Computed values

compound; space group; system; lab value; theory; remark; result
HfNiAuAl; P3̄m1; (101̄0) surface, 3.7 Å thick film; -; PBEsol; -; mean density of states in a window of roughly ±0.2 eV centred on EF 0.828 states/eV per atom
ZnSn₄; Ccce; (001) surface, 9.8 Å thick film; -; HSE06; -; WF 4.26 eV
PbGe₃Sn₈S₈Te₂Se₂; Cm; -; -; r²SCAN; -; ΔHf -0.33 eV per atom
Nb₂RuAl₃; -; (101̄0) slab, approximately 13 Å thick, indexed in the ordered unit cell, with Ti on the outermost Al sites; -; HSE06; -; WF 3.95 eV
Au₂Sn₂Sb; Cmc2₁; lead incorporated on the tin sublattice (next to 3 Au and 1 Sb), substituted fraction x = 1/12; -; PBEsol; -; substitution energy 0.23 eV
La₃Al₄Ge₂; C2/m; (010) surface, 6.5 Å thick film; -; HSE06; -; calculated electronic band gap 0.00 eV
AlBN₂; Pc; (010) surface, 5.6 Å thick film; -; TM; -; IP 5.04 eV
HfNb₂VC₄; I4/mmm; -; -; PBEsol+DMFT; -; "largest persistent d-electron local moment in the paramagnet 0.227 Bohr magnetons; largest instantaneous d-shell magnetic moment 1.786 Bohr magnetons"
Pt₂Cu₂Al; R3̄m; neutral vacant aluminum site, 35-atom simulation cell, with respect to the elemental phases; -; HSE06; doubtful: it includes the strain energy of another functional's geometry; defect formation energy 0.74 eV
ScMn₆Sn₆; P6/mmm; antimony incorporated on the tin sublattice (site 3 of 3), substituted fraction x = 1/18; -; r²SCAN; -; "mean density of states in a window of roughly ±0.4 eV centred on EF 0.685 states/eV per atom; spin polarization P close to the Fermi level -42.42 %; highest spin moment of any atom 3.677 Bohr magnetons"
HfW₃Mo₄N₈; Pm; selenium incorporated on the nitrogen sublattice (site 2 of 8), substituted fraction x = 1/16; -; HSE12; -; mean density of states in a window of roughly ±0.4 eV centred on EF 0.200 states/eV per atom
ZrAgAl; P6₃/mmc; (112̄0) surface, 6.8 Å thick film; -; HSE06; doubtful: it includes the strain energy of another functional's geometry; surface formation energy 1.62 J/m^2
CaYAgAl; F4̄3m; neutral vacant yttrium site, 32-atom simulation cell, with respect to the elemental phases; -; r²SCAN; -; defect formation energy 2.60 eV
Ba₄SbBr₅; C2/m; (010) surface, 9.8 Å thick film; -; HSE06; -; electron affinity (EA) 2.38 eV
CsCl-type YbIn; -; neutral xenon interstitial defect, 32-atom simulation cell, with respect to the elemental phases; -; r2SCAN+D4; doubtful: it includes the strain energy of another functional's geometry; defect formation energy 6.59 eV
Hf₂FeIr₂CoGa₂; P4̄m2; -; -; N12; doubtful; "mean density of states in a window of roughly ±0.4 eV centred on EF 0.446 states/eV per atom; spin polarization P close to the Fermi level 5.32 %"
HfTi₂TaN₄; P3m1; zirconium incorporated on the tantalum sublattice (site 1 of 2), dopant: Zr, 16.7%; -; r²SCAN; -; mean density of states in a window of roughly ±0.4 eV centred on EF 0.359 states/eV per atom
PtNb₂S₆; C2/m; 2D form, 1 ML; -; r2SCAN+rVV10; doubtful: it includes the strain energy of another functional's geometry; ΔHf -0.94 eV per atom
NiAs-type ScTe; -; -; -; HSE06; -; calculated electronic band gap 0.00 eV
Rh₂Pt₇; P3̄1m; nickel incorporated on the platinum sublattice (next to 6 Pt and 6 Rh), substituted fraction x = 1/21; -; vdW-DF; doubtful; "mean density of states in a window of roughly ±0.4 eV centred on EF 1.604 states/eV per atom; total magnetization of the cell 3.549 Bohr magnetons"
α-Sn; -; substitutional chromium, substituted fraction x = 1/32; -; r²SCAN; doubtful; "spin polarization P close to the Fermi level 27.22 %; total magnetization of the cell 3.077 Bohr magnetons"
BaIrAs₂; -; (001) slab, approximately 11 Å thick, indexed in the ordered unit cell, with Co on the outermost Ir sites; -; PBEsol; -; mean density of states in a window of roughly ±0.2 eV centred on EF 0.665 states/eV per atom
Pt₃Pd₁₃; Amm2; neutral helium interstitial defect, 32-atom supercell; -; HSE12; -; mean density of states in a window of roughly ±0.4 eV centred on EF 1.000 states/eV per atom
Ti2WAl; Fm-3m; neutral W vacancy, 32-atom cell, from the pure elements; -; r2SCAN+SOC; -; defect formation energy 1.20 eV
Y₃AuAl₃Si₂; P6̄2m; (101̄0) surface, 17.9 Å thick film; -; PBEsol; -; mean density of states in a window of roughly ±0.2 eV centred on EF 0.435 states/eV per atom
Ga₂PSb; Pmc2₁; -; -; PBEsol; -; θD from the mean sound velocity 319.2 K
LaY₄Al₂; -; (112̄0) slab, approximately 8 Å thick, indexed in the ordered unit cell, with Ga on the outermost Al sites; -; r²SCAN; -; calculated electronic band gap 0.00 eV
KBaSb; P63/mmc; -; -; PBEsol+D3; doubtful: it includes the strain energy of another functional's geometry; ΔHf -0.82 eV per atom
Hf3Zr3FeSe2; P31m; -; -; PBEsol+DMFT; -; "largest persistent d-electron local moment in the paramagnet 0.225 Bohr magnetons; largest instantaneous d-shell magnetic moment 1.764 Bohr magnetons; quasiparticle mass enhancement factor m*/mb 1.077"
In3Ga2Al2P7; R3m; neutral Ga vacancy (site 1 of 2), 42-atom cell; -; vdW-DF2; doubtful: the moment doesn't fit the electron count, so bands are partly filled on this k-mesh; "total magnetization of the cell 0.554 Bohr magnetons; highest spin moment of any atom 0.058 Bohr magnetons"
WSiC2; R3m; Sb substituting for W (site 2 of 4), 25% Sb; -; BEEF-vdW; -; mean density of states in a window of roughly ±0.4 eV centred on EF 0.359 states/eV per atom
L10 CoNi; P4/mmm; -; Co0.5Ni0.5 (alloy, Fm-3m): saturation moment per atom 1.14 μB; r²SCAN; -; magnetic moment per atom 1.29 Bohr magnetons per atom